Crystal & Symmetry & Method & ΔE$_f$ [eV/atom] \\
\hline
monoclinic SnPt$_3$S$_8$ & C2/m & r2SCAN+D3(BJ)-ATM & -0.55 \\